Q: What does PBEsol give for LaSn2BiO6 [R-3] (+1.5% uniaxial strain along [11-20], other dimensions held)?
A: The electron effective mass is 0.93 m0.

Task: estimate the HSE06 result for Ta3NiO8 [Cm, no. 8].
Answer: density of states within about 0.4 eV of the Fermi energy 0.057 states/eV per atom, spin polarization P close to the Fermi level 0.08 % and max. atomic spin moment m_s 1.735 μB